DFT results

monoclinic hafnium zirconium oxide HfZrO$_{4}$ (#7), substitutional Co impurity at the Hf site (Co$_{Hf}$), alloy with ordered site occupancies, energetically preferred defect structure taken separately for each charge / hybrid DFT (HSE06) (remark: not checked against measurements) / charge-state -1 relaxation volume, Fermi level pinned to the valence band edge -0.8 Å3 / defect relaxation volume in charge state -1 at E$_{F}$ = E$_{CBM}$ -2.5 Å3
β-SiC, Cl interstitial (Cl$_{i}$), ground-state configuration along the migration path / hybrid DFT (HSE06) (remark: a rival form or path lies close; not checked against measurements) / charge-state +1 relaxation volume, Fermi level pinned to the valence band edge 17.3 Å3 / defect relaxation volume in charge state +1 at E$_{F}$ = E$_{CBM}$ 16.9 Å3